Computed values

## intermetallic Ta2Ru (space group No. 164)
r²SCAN results
ΔHf: -0.33 eV atom⁻¹

## SeSn3Te2 (space group No. 164)
PBEsol results
remark: without LO-TO splitting
highest Γ-point phonon frequency: 142 cm-1

## Cd2InSbO6 (space group R3), +1.5% uniaxial strain along [0001]
PBEsol results
volume per atom: 12.7 Å³ per atom

## NbSnPtTe6 (space group R3), +2% biaxial strain in the (0001) plane
LDA results
density of states within about 0.2 eV of the Fermi energy: 0.463 states/eV per atom

## barium zinc oxide (BaZn2O3) (space group No. 71)
MS2 results
remark: doubtful: it includes the strain energy of another functional's geometry
ΔHf: -1.91 eV atom⁻¹

## intermetallic FeAu5Ag2 (space group No. 139)
r2SCAN+rVV10 results
ΔHf: 0.01 eV atom⁻¹

## yttrium nickel germanide (Y6NiGe2) (space group No. 189), +1% biaxial strain in the (10-10) plane
PBEsol results
density of states within about 0.2 eV of the Fermi energy: 1.389 states/eV per atom
E_strain: 1.251 meV/atom
half-trace of the in-plane stress tensor (compression negative): 0.838 GPa

## lithium magnesium iron oxide (LiMgFeO3) (space group No. 44), -1.5% uniaxial strain along [001]
SCAN results
largest local magnetic moment (spin contribution): 4.049 μB

## barium strontium zinc chloride (BaSrZn2Cl8) (space group No. 82)
PET-OMat-S (machine-learned potential) results
lowest q = 0 optical phonon frequency ν_opt (minus sign if imaginary): 44.71 cm-1

## C14H14N4O6 (space group No. 2), at 3 GPa
r2SCAN+D3(BJ) results
calculated band gap: 2.21 eV

## Pb4SnSe4Te (space group R3m)
PET-OMAD-S (machine-learned potential) results
remark: without LO-TO splitting
highest Γ-point phonon frequency: 150 cm-1

## HgMg5STe5 (space group No. 25)
MACE-MPA-0 (machine-learned potential) results
ΔHf: -0.84 eV atom⁻¹